Calculated properties

Formula, Case, Theory, Remark, Saddle-point energy relative to the isolated reactants [eV], Activation energy from the adsorbed state [eV], "Increase in TS energy caused by the inhibitor, relative to the uninhibited surface, each at its best site [eV]"
methylated amorphous SiO2 with 2.8 Si-CH3/nm² and 1.4 OH/nm² (model of SiOCH), "reaction O-H* + Ru(EtCp)(NC4H4) → O-Ru(EtCp)* + pyrrole (Ru(EtCp)(NC4H4) = (ethylcyclopentadienyl)(pyrrolyl)ruthenium) at a full inhibitor layer of bis(dimethylamino)dimethylsilane (bound by SiMe2(NMe2)2 + H* → SiC4H12N* + C2H7N; 0.7 per nm²), surface cell area 1.45 nm²", ωB97M-V//r2SCAN+rVV10, "not checked against measurements; from a constrained structure, not a true saddle; one patch of a glass that a learned potential made; the slab may have a lower form; the true top may be higher", 0.46, 1.24, 0.19